DFT results

When a neutral Se atom on Ge's site in clean Ge(001)-2×1, strained by −3.0% in its plane (1.20 nm² cell) is calculated with r²SCAN+rVV10 (remark: this method missed its lab check; includes a rearrangement of the surface; may include the trapping of the dopant's carrier), the energy of the atom in the fourth layer under a dimer row relative to the ninth layer is -1.01 eV.